AlIn5N6 (space group P31m)
functional: MACE-MPA-0 (machine-learned potential)
volume: 15 Å³ per atom

ordered Hf0.5Zr0.5Se2 (space group P2/m)
functional: PET-OMat-S+D3(BJ) (machine-learned potential)
volume: 24 Å³ per atom

HfTiNi2Sn2 (space group Pmn2_1)
functional: GGA-PBE
volume: 18 Å³ per atom

In3Ga2N5 (space group Cm)
functional: vdW-DF-C09
volume: 14 Å³ per atom

LaAlFe2O6 (space group R32)
functional: GGA-PBEsol
volume: 10 Å³ per atom

ordered Sn0.25Si0.75 (space group I-42d)
functional: GGA-PBEsol
volume: 18 Å³ per atom

Hf4AgZnGa6 (space group C2/m)
functional: PET-OMAD-S (machine-learned potential)
volume: 17 Å³ per atom

WMoIn2As2 (space group C2/m)
functional: GGA-PBEsol
volume: 17 Å³ per atom

PbAs2O6 (space group P-31m)
functional: MACE-MPA-0 (machine-learned potential)
volume: 13 Å³ per atom

BaPbAlTaO6 (space group F-43m)
functional: MACE-MPA-0 (machine-learned potential)
volume: 13 Å³ per atom

Ti2TaNi2PdGe3 (space group Amm2)
functional: GGA-PBEsol
volume: 14 Å³ per atom

natisite-type Li2TiSiO5
functional: GGA-PBEsol
volume: 10 Å³ per atom